First-principles data

Task: estimate the rev-vdW-DF2 result for substitutional Sc on the Si site 0.6 Å below the Ni-terminated δ-Ni2Si(100) surface (axes b < a < c).
Answer: z(Sc) − z(top atoms of clean surface) -0.22 angstrom, distance of Sc from the ideal lattice position 0.45 angstrom, shortest Sc–Ni distance 2.45 angstrom, atoms-in-molecules (AIM) charge of scandium 1.34 e and maximum host-atom displacement 0.30 angstrom